Simulation summary

## Nb₄MoC₄ (space group I4/m, no. 87)
r²SCAN results
K0: 266 GPa

## FeOCl-type ZrNI
the RPA on parting layers (on PBEsol's orbitals, with r²SCAN+D4's spacing and relaxation) results
ACFDT-RPA exfoliation energy E_exf: 11.7 meV/Å^2

## ScNi₄Zn (space group F-43m, no. 216), (2 1 0) surface, no spin
r²SCAN results
surface energy: 2.23 J m-2

## Fe7Ga6 (space group R-3m), neutral Fe vacancy
r²SCAN results
ΔM_tot per vacancy: -2.07 Bohr magnetons

## MgTi₃Co₄ (space group R-3m, no. 166)
r²SCAN results
magnetic moment: 0.25 μB/atom

## ZnSc₂S₄ (space group Fd-3m, no. 227)
r²SCAN results
formation enthalpy: -1.85 eV atom⁻¹

## Li₂ZrI₆ (space group R-3, no. 148), (0001) surface
HSE06, as a correction to r²SCAN+rVV10 results
ionization energy I from DFT-HSE06: 6.59 eV
EA (HSE06, most stable surface): 4.14 eV

## MgAg₆Al₃ (space group P2₁/m, no. 11), (1 1 3) surface
r²SCAN results
workfunction: 4.52 eV

## In2AlP3 (space group I-4m2), Fe on Al's site
r²SCAN, against HSE06's band edges results
acceptor charge transition level referenced to the VBM: 1.03 eV
deepest defect level measured from the nearest band edge: 1.03 eV

## Mn₃₁VN₃₂ (space group I4/mmm, no. 139)
r²SCAN results
mass density: 6.23 g cm⁻³
E_coh per atom: 4.63 eV atom⁻¹
electronic DOS g(EF): 0.313 per eV per atom

## Y3BiS6 (space group P21/m)
r²SCAN+rVV10 results
mean atomic volume: 22.1 Å^3/atom

## CuTa2O6 (space group P42/mnm)
r²SCAN results
mean atomic volume: 11.3 Å^3/atom